Compound & Case & Method & Remark & Result \\
\hline
Ge–N bond scission in GeF3-NH2 (oxidized Ge nitride surface cluster) by aqueous H2O2 with retention of the O–O bond & plus 3 explicit H2O, etchant conc. 1 M, proceeding associatively & LC-ωPBE-D3(BJ)/SMD//B3LYP-D4 & this method missed its lab check & Gibbs free energy of the fourth intermediate (adduct) relative to the separated reactants at 25 °C -65.9 kJ mol⁻¹; G(TS5) − G(separated reactants) for Ge–N scission and H transfer at 25 °C 21.0 kJ mol⁻¹; relative Gibbs energy of the post-reaction complex (25 °C, separated reactants as zero) -61.1 kJ mol⁻¹ \\
the aqueous cleavage of the Si-N bond of Si(NHSiH3)2F-NHSiH3 (a cluster model of silicon nitride) by HF with H3PO4 & 3 further explicit waters, etchant at 1 mol/L, its parts already together, associative path & ωB97M-V/C-PCM//B3LYP-D4 & this method missed its lab check & Gibbs free energy of the fourth intermediate (adduct) relative to the separated reactants at 25 °C 9.9 kJ mol⁻¹; free energy of intermediate 5 (adduct) at 25 °C with respect to the separated reactants -40.0 kJ mol⁻¹ \\